DFT results

r2SCAN+rVV10 predicts that a C atom (in C3H8N; bonded to 3 H and N) of reacted Hf(NEtMe)4 (split into C9H24HfN3 (on Al and N) and C3H8N (on Al)) on bare AlN(10-10) (coverage 0.59 per nm²) (remark: other products may be lower) has a shortest bond length C-H of 1.09 Å, a longest bond length C-H of 1.12 Å, a bond length C-N of 1.45 Å and a height above the adsorbate-free surface's top heavy atom of 2.4 Å. r2SCAN+rVV10 gives a C atom (in C4H10AlO; bonded to 3 H and Al) of the adsorbed product of the step N-H* + AlMe2(OiPr) → N-AlMe(OiPr)* + CH4 on TiN(111), with a full layer of NH in the places of the next N (coverage 1.08 per nm²) (remark: an idealized termination; the product may have lower forms) a shortest bond length C-H of 1.09 Å, a longest bond length C-H of 1.10 Å, a bond length C-Al of 1.99 Å and a height above the adsorbate-free surface's top heavy atom of 2.8 Å. r2SCAN+rVV10 gives a C atom (in C4H10O2P; bonded to 2 H and 2 C; one of 2 alike) of reacted BuPO3H2 (split into C4H10O2P (on W) and OH (on W)) on bare W(110) slab (θ = 0.67 nm⁻²) (remark: other products may be lower) a shortest bond length C-H of 1.10 Å, a longest bond length C-H of 1.11 Å, a bond length C-C of 1.52 Å and a height above the adsorbate-free surface's top heavy atom of 3.5 Å. r2SCAN+rVV10 predicts that a C atom (in C8H24GeO2SbSi2; bonded to 3 H and Si; one of 6 alike) of the adsorbed product of the step O-Ge(OMe)3* + Sb(SiMe3)3 → O-Ge(OMe)2(Sb(SiMe3)2)* + SiMe3(OMe) (earlier: Ge(OMe)4 binds at O-H and loses OMe as MeOH) on α-cristobalite SiO2 (101) with silanol number α_OH = 4.9 nm⁻² (single silanols) (θ = 0.61 nm⁻²) (remark: the product may have lower forms) has a shortest bond length C-H of 1.09 Å, a longest bond length C-H of 1.10 Å, a bond length C-Si of 1.86 Å and a height above the adsorbate-free surface's top heavy atom of 2.4 Å. r2SCAN+rVV10 predicts that a C atom (in C2H5Zn; bonded to 2 H, C and Zn) of reacted ZnEt2 (split into C2H6OZn (with OH from the slab, on O) and C2H5 (on Ge)) on Ge(100)-(2×1), with one OH and one H on each dimer, and every OH on the same side of the row (coverage 0.78 per nm²) (remark: other products may be lower) has a shortest bond length C-H of 1.09 Å, a longest bond length C-H of 1.10 Å, a bond length C-C of 1.53 Å, a bond length C-Zn of 1.93 Å and a height above the adsorbate-free surface's top heavy atom of 2.1 Å. r2SCAN+rVV10 predicts that a C atom (bonded to 3 H and N; one of 6 alike) of intact adsorbed HfCp(NMe2)3 on pristine (001) facet of m-HfO2 (θ = 0.95 nm⁻²) (remark: the surface is metastable, as it has a lower form; partly dissociated, with a bond stretched by over 18%; a bond of the surface opens) has a shortest bond length C-H of 1.08 Å, a longest bond length C-H of 1.10 Å, a bond length C-N of 1.46 Å and a height above the adsorbate-free surface's top heavy atom of 4.5 Å. r2SCAN+rVV10 gives a C atom (bonded to 3 H and C; one of 2 alike) of intact adsorbed iPrOH on clean Cu2O(111) (θ = 0.81 nm⁻²) (remark: another termination may be more stable; the surface is metastable, as it has a lower form; includes a rearrangement of the slab) a shortest bond length C-H of 1.09 Å, a longest bond length C-H of 1.10 Å, a bond length C-C of 1.51 Å and a height above the adsorbate-free surface's top heavy atom of 2.3 Å. r2SCAN+rVV10 predicts that a C atom (in C11H20O2; bonded to 3 H and C; one of 6 alike) of reacted 2,2,6,6-tetramethyl-3,5-heptanedione (enol) (inserted into a surface Si-N bond) on a-Si3N4 with 4.3 NH2/nm² and 4.3 NH/nm² (θ = 0.43 nm⁻²) (remark: one small patch, and a learned potential made the glass; the surface is metastable, as it has a lower form; other products may be lower) has a shortest bond length C-H of 1.09 Å, a longest bond length C-H of 1.10 Å, a bond length C-C of 1.53 Å and a height above the adsorbate-free surface's top heavy atom of 0.6 Å.